Computed values

1. non-crystalline Ga-Zn oxide of metal composition Ga:Zn = 1:5, O atom (neighbours Ga at 1.86 Å (which has 4 O), Zn at 2.02 Å (4 O), Zn at 2.11 Å (4 O), Zn at 2.14 Å (4 O)), pristine, quenched model 6, 1 eV broadening, energies calibrated against the measured ZnO peak: LAK with a full core hole on r2SCAN geometries (remark: not checked against measurements; a learned potential made the glass) oxygen K-edge photoabsorption cross section at peak 1 of 2 1.37 Mb, O K-edge XAS peak cross-section (peak 2 of 2) 0.40 Mb
2. pristine Ru(0001), band of the symmetric C-H stretch of CH3 bonded to In (2 modes per cell) at the reacting site after the step InMe3 → InMe2* + Me*, supercell cross-section 1.0 nm²: GGA-PBEsol (remark: not checked against measurements; the product may have lower forms) absolute IR intensity A per cell (E-field perpendicular to the surface) 10 km/mol
3. zircon-type hafnium silicate, (Al_Si + Hᵢ) complex, charge -1, spin 1/2, about C1 symmetry, nucleus: O with 1 Si at 1.64 Å and 2 Hf at 2.10 to 2.32 Å, 1.92 Å from the atom with the most spin: HSE (remark: this charge is never the stable one) p-projected spin magnetization within the atom's PAW sphere 0.098 electrons
4. H interstitial in an amorphous In-Ta mixed oxide (In:Ta = 5:1 by moles of metal), total charge -1, r(H–In)₁ = 1.75 Å, r(H–In)₂ = 2.21 Å, r(H···O) = 2.23 Å to the nearest O: r²SCAN (remark: a learned potential made the glass; this method's wavenumbers just missed their lab check) frequency of the highest harmonic H mode 1734 cm-1, QTAIM charge of H -0.37 e
5. migration of Mg along a Σ3 [1-10](111) symmetric tilt grain boundary in fcc-Al: GGA-PBEsol (remark: the same calculation in r2SCAN missed its lab check) energy of the segregated solute minus that at its most stable site in bulk Al -0.03 eV
6. reaction HI* → H* + I* on Al/Cu-terminated θ-CuAl2(101): rev-vdW-DF2 (remark: the saddle is mainly another motion than the bond's breaking) r(I···H) of the scissile bond in the transition structure 1.64 angstrom, abs(ν_imag) at the TS, rigid slab 110 cm-1, net QTAIM charge on the adsorbate in the transition state -0.01 e, zero-point vibrational energy correction to the forward reaction barrier -0.01 eV
7. IGZO, O primary knock-on atom (PKA), layered, Ga/Zn-ordered structure, axes b < a < c, bonded to 2 Ga and 2 Zn, 182-atom cell at 0 K, kicked about 3° off [010], 33° from pointing at a bonded neighbour, on a line that passes 0.2 Å from the O atom 3.3 Å ahead: r2SCAN molecular dynamics (remark: not checked against measurements) stored energy of the relaxed damage for a recoil energy of 17.2 eV 5.80 eV
8. a 6-atom Fe cluster on bare rutile TiO2(110), unreacted with the surface: GGA-PBEsol (remark: the same calculation in r2SCAN+rVV10 missed its lab check; depends on the slab's thickness; the flat form isn't level) energy of the heaped or upright form relative to the flat-lying form -0.33 eV
9. 4H-silicon carbide, (Be_Si + Oᵢ) complex, 4H phase, q = -2, Si lattice site with 4 Si–C distances of 1.89–1.90 Å: r²SCAN Bader partial charge q on one carbon atom lying 1.9 Å from the defect center -2.72 e, Bader partial charge q on one carbon atom lying 2.0 Å from the defect center -1.56 e, q_Bader(C) averaged over 2 atoms 2.2 Å from the defect center -2.75 e, Bader partial charge q on one silicon atom lying 2.6 Å from the defect center 2.82 e, q_Bader(Si) averaged over 2 atoms 2.8 Å from the defect center 2.72 e, q_Bader(Si) averaged over 2 atoms 3.0 Å from the defect center 2.75 e
10. (101)-oriented alpha-cristobalite SiO₂ with 4.9 Q3 Si-OH surface sites per nm², band of the C-H stretch of CH3 bonded to N (mixed with the symmetric C-H stretch of CH3 bonded to N; the lower in wavenumber of 2 such; one mode per cell) at the reacting site after the step Zr-O-H* + Hf(NMe2)4 → Zr-O-Hf(NMe2)3* + HNMe2 (earlier: ZrCl4 binds at O-H and loses Cl as HCl, then H2O replaces the grafted group's Cl with OH, releasing HCl (three times)), supercell cross-section 1.6 nm²: r2SCAN+rVV10 (remark: not checked against measurements; the product may have lower forms) absolute IR intensity A per cell (E-field perpendicular to the surface) 0.2 km/mol
11. isolated In adatom on W(110): RPBE (remark: the same calculation in r2SCAN+rVV10 missed its lab check on barriers) Ed (hopping, easiest direction) 0.186 eV
12. gaseous Ir(EtCp)(CO), name: carbonyl(ethylcyclopentadienyl)iridium: G0W0@ωB97X-D3(BJ)//ωB97X-D3(BJ) (remark: not checked against measurements; a ground state's spin is unsure) ionization energy of occupied level 1, counted from the highest, degenerate levels grouped 7.0 eV, ionization energy of occupied level 2, counted from the highest, degenerate levels grouped 7.2 eV, ionization energy of occupied level 3, counted from the highest, degenerate levels grouped 7.9 eV, ionization energy of occupied level 4, counted from the highest, degenerate levels grouped 8.2 eV, ionization energy of occupied level 5, counted from the highest, degenerate levels grouped 8.6 eV, ionization energy of occupied level 6, counted from the highest, degenerate levels grouped 8.9 eV
13. gas-phase reaction Cr(PF3)5 → Cr(PF3)4 + PF3: a collision-limit estimate on PBE0-D3(BJ) (remark: not checked against measurements) log₁₀ of the upper-bound high-pressure-limit rate coefficient in s⁻¹ at 200 °C -0.1, log₁₀ of the upper-bound high-pressure-limit rate coefficient in s⁻¹ at 300 °C 3.3, log₁₀ of the upper-bound high-pressure-limit rate coefficient in s⁻¹ at 400 °C 5.7
14. transition state for gas-phase ligand exchange between VCl₄ and Si₂H₆ to give VHCl₃ and SiH₃SiH₂Cl, doublet reaction channel: ωB97X-D3(BJ) absolute value of the imaginary frequency 273 cm-1, r_V–Si (extra reactant–reactant bond) 2.89 angstrom, Mayer bond order of the extra vanadium–silicon bond connecting the two reactant fragments 0.27, Hirshfeld charge of the first reactant fragment -0.06 e, net spin population on the first reactant fragment 1.03
15. In-Ga-Zn oxide (amorphous, 1:3:6 metal atomic ratio), O atom (bonded to 1 Ga and 3 Zn; 3.01 Å from the defect) at an O vacancy holding one H (charge +1; as H on metal; the missing O was bonded to 4 Zn; nearest metals Zn at 1.8 Å, Zn at 2.1 Å, Zn at 2.7 Å, Zn at 2.8 Å and Ga at 3.5 Å): HSE06 on r2SCAN geometries (remark: such values missed their lab check; a learned potential made the glass) electric quadrupole coupling constant C_Q of the O-17 nucleus 4.22 MHz
16. monoclinic ZrO2 (space group P21/c), Mg on Zr's site next to Nb on Zr's site, charge -2, spin 1/2, about C1 symmetry, nucleus: O with 3 Zr at 2.13 to 2.27 Å and 1 Nb at 2.19 Å, 2.19 Å from the atom with the most spin: PBEsol on HSE06 geometries isotropic hyperfine parameter a for ¹⁷O 1.30 MHz, electron–nuclear dipolar coupling constant T for ¹⁷O (A∥ = A_iso + 2T) -2.98 MHz, Voronoi spin population of the atom 0.031 electrons
17. gas-phase ligand exchange MgCp2 + Al(CH3)3 → Mg(CH3)Cp + Al(CH3)2Cp: ωB97X-D3(BJ) length of the newly formed Mg–C bond in the first product 2.07 angstrom, MBO of the newly formed Mg–C bond in product 1 0.96, Hirshfeld charge of Mg in the first product 0.53 e, d(Al–C) of the new bond in the second product 2.26 angstrom, Al–C Mayer bond order in the second product (new bond) 1.88, charge on the aluminum centre in the second product by Hirshfeld partitioning 0.50 e
18. fluorinated (001) surface of monoclinic HfO₂ with a bridging F coverage of 7.6 nm⁻², C atom (in C5HF6O2; bonded to H and 2 C) of reacted hexafluoroacetylacetone (enol) (split into C5HF6O2 (on Hf) and H (on O)), θ = 0.95 nm⁻²: HSE06 ΔSCF on r2SCAN+rVV10 geometries (remark: its lab check passed, but had no case like this; one of several forms of this termination; the surface is metastable, as it has a lower form; other products may be lower) C 1s binding energy (referenced to the vacuum level of the adsorbate-free surface, calibrated to one measured line) 290.73 eV
19. In-Ga-Zn oxide (amorphous, 2:1:3 metal atomic ratio), O atom (bonded to 1 Ga and 2 Zn at 1.82 to 1.93 Å), defect-free quenched configuration #5: LAK on r2SCAN geometries (remark: such values missed their lab check; a learned potential made the glass) electric quadrupole coupling constant C_Q of the O-17 nucleus 4.44 MHz
20. wurtzite-structure Al₀.₆₇Sc₀.₃₃N containing 4.17 at.% calcium and 4.17 at.% hafnium relative to total cations, fully relaxed, single Al₂₈Sc₁₆Hf₂Ca₂N₄₈ SQS: r2SCAN+rVV10 static dielectric tensor component ε11 = ε22 at constant strain (3 ∥ c) 9.79, low-frequency dielectric constant for E ∥ c, clamped cell 13.54
21. rearranged form of amorphous Si3N4 with F and NH, one impact of a neutral 25 eV Br atom, incident along the normal, aimed at a point 0.1 Å from the highest Si atom, on a line that passes 0.69 Å from F 0.6 Å above the top and 0.10 Å from Si 0.8 Å below the top, slab at 0 K, depths below the host's highest atom, negative above it: r2SCAN molecular dynamics (remark: one trajectory, not a mean; a learned potential made the glass) kinetic energy (KE) of the substrate atoms at a simulation time of 46.8 fs 8.93 eV, kinetic energy (KE) of the substrate atoms at a simulation time of 62.8 fs 11.01 eV, kinetic energy (KE) of the substrate atoms at a simulation time of 103.3 fs 6.03 eV, kinetic energy (KE) of the substrate atoms at a simulation time of 144.4 fs 9.21 eV, kinetic energy (KE) of the substrate atoms at a simulation time of 185.3 fs 8.15 eV, kinetic energy (KE) of the substrate atoms at a simulation time of 225.3 fs 7.02 eV
22. TS2 for NH₃-assisted Si–N hydrolysis of Si(CH₂SiH₃)(OH)₂-NHSiH₃ (SiCN cluster model) in water, 3 further explicit waters, etchant at 1 mol/L, associative path; at this point: H transfer: B3LYP-D4/C-PCM length of the Si–N bond to the leaving group 1.927 angstrom, absolute value of the imaginary frequency 1073 cm-1
23. reactant complex of the gas-phase insertion SiH(N(CH3)2)3 + SiF2 → CH3N(CH3)Si(N(CH3)2)(SiHF2)N(CH3)CH3, singlet state: PBE0-D3(BJ)//ωB97X-D3(BJ) (remark: not checked against measurements) ΔH(298 K) relative to separated reactants -69.5 kJ/mol
24. reconstructed variant of F-bearing amorphous Al₂O₃, one impact of a neutral 50 eV Ar atom, impacting along the normal, in-plane distances 0.41 Å from Al (1.6 Å below the top) and 1.94 Å from O (0.8 Å below the top), at 0 K, when the force on the projectile peaks: RPBE on r2SCAN geometries (remark: not checked against measurements; one trajectory, not a mean; a learned potential made the glass) potential energy V (zero for the slab at rest with the projectile far away) 26.20 eV
25. non-crystalline Ga-Zn oxide of metal composition Ga:Zn = 2:1, O atom (bonded to 1 Ga and 2 Zn; 2.96 Å from the defect) at interstitial H (charge -1; as a hydroxyl; nearest metals Ga at 2.4 Å, Zn at 2.5 Å, Zn at 2.6 Å, Zn at 2.6 Å and Ga at 2.7 Å): HSE06 on r2SCAN geometries (remark: such values missed their lab check; a learned potential made the glass; metals trap two of the electrons; includes a lasting rearrangement of the glass) electric quadrupole coupling constant C_Q of the O-17 nucleus 4.95 MHz
26. non-crystalline In-Ga oxide of metal composition In:Ga = 1:5, O atom (neighbours Ga at 1.83 Å (which has 5 O), Ga at 2.00 Å (5 O), In at 2.08 Å (6 O); 2.41 Å from the defect) at interstitial H (charge -1; as H on metal; nearest metals Ga at 1.5 Å, Ga at 2.7 Å, Ga at 2.8 Å, Ga at 2.9 Å and Ga at 3.1 Å): LAK ΔSCF on r2SCAN geometries (remark: not checked against measurements; a learned potential made the glass; usually not the lowest form at this charge; without the cell's charged background, about 0.2 eV higher per unit of positive charge) core-electron binding energy shift ΔCEBE of O 1s from the O mean in the defect-free film -0.15 eV
27. ZnF2(110) with one added ZnF2 unit, reaction ZnBr* + F* → ZnFBr(g) at the added Zn atom (originally bonded to 5 F), 1.65 nm² cell: r2SCAN+rVV10 (remark: not checked against measurements) desorption energy (E_des) of the etch product 2.29 eV
28. gas-phase ion-pair formation e⁻ + Co(MeCp)(C4H6) → Co(C4H6)⁺ + MeCp⁻ + e⁻, ligand: butadiene: ωB97M-V//ωB97X-D3(BJ) (remark: not checked against measurements) reaction threshold energy from thermochemistry at 0 K 8.36 eV
29. Si₄O₅N₂/Si(001), Si atom (bonded to 2 O at 1.65 to 1.68 Å, 1 N at 1.79 Å and 1 Si at 2.43 Å; 2.1 Å from the defect's centre; 1.5 Å into the amorphous Si4O5N2 from the interface) at an O vacancy with added H (charge +1; 0.1 Å into the Si from the interface) in a stack: PBEsol ΔSCF on HSE06 geometries (remark: atoms' shifts narrowly missed their lab check; one small model of the interface; the frozen core made Si's shifts 12% too large in test molecules) Si 2p binding energy shift with respect to the same atom without the defect -0.36 eV, initial-state part of the defect-induced Si 2p BE shift (same atom, with vs. without the defect) 0.33 eV, Si 2p chemical shift due to final-state effects, relative to the same atom in the defect-free system -0.69 eV
30. cubic yttrium oxide (space group Ia-3), (N_O + N_O) complex, charge -1, spin 1/2, about C2 symmetry, nucleus: N with 4 Y at 2.25 to 2.35 Å, part of the defect and with the most spin, mean of 2 alike: PBEsol on HSE06 geometries (remark: this charge is never the stable one) ¹⁴N isotropic hyperfine coupling constant 13.7 MHz, nitrogen-14 anisotropic hyperfine parameter (A∥ − a)/2 19.0 MHz, quadrupolar coupling constant CQ for nitrogen-14 3.27 MHz, Voronoi spin population of the atom 0.437 electrons
31. free-standing GeO₂(110) (α-PbO₂-type parent phase, Pbcn, No. 60, thickness of 2 cation layers), indices defined for lattice constants 4.3, 5.3, 4.8 Å, nothing adsorbed: HSE06 on r2SCAN+rVV10 geometries (remark: not checked against measurements) surface energy per unit area (mean of both faces) 1.15 J/m^2, energy above the bulk P42/mnm rutile phase 701.7 meV per cation, relative energy of the corresponding bulk phase (bulk rutile, P42/mnm, taken as zero) 114.9 meV per cation, magnitude of the vacuum-level offset between the two faces 0.00 eV
32. CHCNH adsorbed on Pt(111): rev-vdW-DF2 (remark: this method missed its lab check) formation energy taking CH₄(g), NH₃(g) and H₂(g) as reference states 2.78 eV